MoSTe (R3m), -1% biaxial strain in the (0001) plane | PBEsol on HSE06 bands+SOC | orientation-averaged mobility of holes at 300 K: 105.4 cm² V⁻¹ s⁻¹ | hole mobility at 300 K averaged over directions in the strained plane: 131.0 cm² V⁻¹ s⁻¹
GeLiRhTi (No. 216) | PBEsol on HSE06 bands+SOC | orientation-averaged mobility of holes at 300 K: 23.82 cm² V⁻¹ s⁻¹
ordered Ge0.25Si0.75 (No. 187), -1% biaxial strain in the (0001) plane | PBEsol on HSE06 bands+SOC (remark: doubtful) | orientation-averaged mobility of holes at 300 K: 3595 cm² V⁻¹ s⁻¹ | hole mobility at 300 K averaged over directions in the strained plane: 4660 cm² V⁻¹ s⁻¹
2H-molybdenum(IV) telluride (No. 194), -2% biaxial strain in the (0001) plane | PBEsol on HSE06 bands+SOC | orientation-averaged mobility of holes at 300 K: 173.5 cm² V⁻¹ s⁻¹ | hole mobility at 300 K averaged over directions in the strained plane: 203.7 cm² V⁻¹ s⁻¹ | out-of-plane hole mobility at 300 K (normal to the strain plane): 113.1 cm² V⁻¹ s⁻¹
half-Heusler AsIrTi | PBEsol on HSE06 bands+SOC | orientation-averaged mobility of holes at 300 K: 160.3 cm² V⁻¹ s⁻¹
C2SiTi (No. 160), -1% uniaxial strain along [0001] | PBEsol on HSE06 bands+SOC | orientation-averaged mobility of holes at 300 K: 59.02 cm² V⁻¹ s⁻¹ | 300 K mobility of holes in the loading direction: 96.09 cm² V⁻¹ s⁻¹ | 300 K mobility of holes averaged over directions perpendicular to the stress: 40.48 cm² V⁻¹ s⁻¹
HNbTe2 (No. 160) | PBEsol on HSE06 bands+SOC (remark: doubtful) | orientation-averaged mobility of holes at 300 K: 50.93 cm² V⁻¹ s⁻¹ | c-axis μp at 300 K: 30.39 cm² V⁻¹ s⁻¹
boron monoselenide (No. 166), -1% biaxial strain in the (0001) plane | PBEsol on HSE06 bands+SOC (remark: doubtful) | orientation-averaged mobility of holes at 300 K: 276.4 cm² V⁻¹ s⁻¹ | out-of-plane hole mobility at 300 K (normal to the strain plane): 520.3 cm² V⁻¹ s⁻¹
ordered Sc0.5In0.5N (No. 141), -0.75% biaxial strain in the (001) plane | PBEsol on HSE06 bands+SOC (remark: doubtful) | orientation-averaged mobility of holes at 300 K: 109.4 cm² V⁻¹ s⁻¹ | hole mobility at 300 K averaged over directions in the strained plane: 162.7 cm² V⁻¹ s⁻¹ | out-of-plane hole mobility at 300 K (normal to the strain plane): 2.814 cm² V⁻¹ s⁻¹
ScInAl2N4 (R-3m), -3.6% biaxial strain in the (0001) plane | PBEsol on HSE06 bands+SOC (remark: doubtful) | orientation-averaged mobility of holes at 300 K: 78.04 cm² V⁻¹ s⁻¹
PtSiTi (No. 216), +3% biaxial strain in the (110) plane | PBEsol on HSE06 bands+SOC (remark: doubtful: the result may have an error that comes from the set-up or the analysis) | orientation-averaged mobility of holes at 300 K: 139.6 cm² V⁻¹ s⁻¹ | hole mobility at 300 K averaged over directions in the strained plane: 85.98 cm² V⁻¹ s⁻¹
GeSi2 (P3m1), +2.4% uniaxial strain along [0001] | PBEsol on HSE06 bands+SOC | orientation-averaged mobility of holes at 300 K: 2595 cm² V⁻¹ s⁻¹ | 300 K mobility of holes averaged over directions perpendicular to the stress: 3506 cm² V⁻¹ s⁻¹